Calculated properties

amorphous HfO2 with 6.7 OH per nm², reaction [C6H6N]* + HfCp(OMe)3 → OMe* + [C6H6N]Hf(C5H5)(OMe)2 (HfCp(OMe)3 = (cyclopentadienyl)trimethoxohafnium) at a full inhibitor layer of aniline (bound by aniline + OH* → C6H6N* + H2O; 4.2 per nm²), less one molecule per cell,, 1.19 nm² cell by optB88-vdW//r²SCAN+rVV10 (remark: not checked against measurements; in the adsorbed product the ligand only bridges to the surface; one patch of a glass that a learned potential made) => ΔEr for forming the adsorbed products from the non-interacting reactants -0.79 eV
bare TiN(100) surface, reaction Ru(tmm)(CO)3 → Ru(tmm)(CO)2* + CO* (Ru(tmm)(CO)3 = tricarbonyl(trimethylenemethane)ruthenium) at a full inhibitor layer of acetone (bound by acetone → C3H5O* + ½ H2; 3.4 per nm²), supercell area of 1.78 nm² by rev-vdW-DF2//r²SCAN+rVV10 (remark: not checked against measurements; its electronic state is in doubt; other bonds change too) => ΔEr for forming the adsorbed products from the non-interacting reactants 0.64 eV
clean Cu(111), reaction HfCl4 → HfCl3* + Cl* at a full inhibitor layer of isopropanol (bound by iPrOH → C3H7O* + ½ H2; 3.4 per nm²), less one molecule per cell,, supercell area of 1.48 nm² by optB88-vdW//r²SCAN+rVV10 (remark: not checked against measurements) => ΔEr for forming the adsorbed products from the non-interacting reactants -0.67 eV
Si0.5Ge0.5(100) with OH on each dimer's Si and H on its Ge, on alternate sides of the row, reaction O-[C3H9Si]* + MoO2Cl2 → O-MoOCl2(O[C3H9Si])* at a full inhibitor layer of (dimethylamino)trimethylsilane (bound by SiMe3(NMe2) + H* → SiC3H9* + C2H7N; 3.3 per nm²), supercell area of 1.22 nm² by HSE06-D3(BJ)//r²SCAN+rVV10 (remark: not checked against measurements; one random arrangement of the alloy) => ΔEr for forming the adsorbed products from the non-interacting reactants 0.73 eV
clean W(110), reaction [C2H5S]* + Hf(NMe2)4 → NMe2* + [C2H5S]Hf(NMe2)3 (Hf(NMe2)4 = tetrakis(dimethylamido)hafnium) at a full inhibitor layer of diethyl disulfide (bound by Et2S2 → 2 C2H5S*; 2.7 per nm²), supercell area of 1.48 nm² by rev-vdW-DF2//r²SCAN+rVV10 (remark: not checked against measurements) => ΔEr for forming the adsorbed products from the non-interacting reactants 0.88 eV, reaction energy from the separated reactants to the separated products 0.86 eV
amorphous Si3N4 with 4.3 NH2 and 4.3 NH per nm², reaction C2H2N3* + H2O → triazole + OH* at a full inhibitor layer of 1,2,4-triazole (bound by triazole + NH2* → C2H2N3* + NH3; 3.4 per nm²), 1.16 nm² cell by ωB97M-V//r²SCAN+rVV10 (remark: r2SCAN+rVV10 missed its lab check on layers' densities and losses; its edge-sharing tetrahedra may be unusually reactive; one patch of a glass that a learned potential made; the slab has a lower form) => ΔEr for forming the adsorbed products from the non-interacting reactants -1.28 eV, reaction energy from the separated reactants to the separated products -0.19 eV, energy cost of desorbing the volatile by-product 1.08 eV
clean Mo(110), reaction HfCp2Me2 → Hf(C5H5)2Me* + Me* (HfCp2Me2 = bis(cyclopentadienyl)dimethylhafnium), supercell area of 1.12 nm² by rev-vdW-DF2//r²SCAN+rVV10 (remark: not checked against measurements; other bonds change too) => ΔEr for forming the adsorbed products from the non-interacting reactants -2.03 eV
product state of O-H* + CoCp(CO)2 → O-Co(CO)2* + CpH on a-SiO2 at 4.1 OH nm⁻², reaction Co(CO)2* + H2 → CoH(CO)2* + H* (with that H on an atom that held the fragment), supercell area of 1.45 nm² by r²SCAN+rVV10 (remark: not checked against measurements; one patch of a glass that a learned potential made; other bonds change too; the precursor's own reaction is doubtful; the slab has a lower form) => ΔEr for forming the adsorbed products from the non-interacting reactants 0.19 eV